fourth transition state in the aqueous cleavage of the Si-N bond of Si(CH3)(NH2)2-NHSiH3 (a cluster model of SiCN) by water, 3 further explicit waters, in pure water, associative path; at this point: Si-N breaks by ωB97M-V/SMD//B3LYP-D4 → WBI of the Si–N bond to the leaving group 0.19, IAO partial charge of the central Si 1.68 e, leaving N atom charge (IAO) -0.98 e
2nd TS for Si-N cleavage with OH⁻(aq) as the etching species and the Si(CH3)3-NHSiH3 cluster standing in for SiCN, 3 further explicit waters, etchant at 1 mol/L, associative path; at this point: Si-N breaks and H transfer by ωB97M-V/SMD//B3LYP-D4 → WBI of the Si–N bond to the leaving group 0.37, IAO partial charge of the central Si 1.48 e, leaving N atom charge (IAO) -1.07 e